Computed values

When a random substitutional alloy of Sc₃.₇₅Hf₁.₂₅Ge₄ in Pnma is calculated with r2SCAN meta-GGA, the mixing energy is 12.3 meV/atom, the interaction parameter is 0.118 eV per shared site, the density is 6.44 g/cm³ and the volume above Vegard's law is 0.2 %.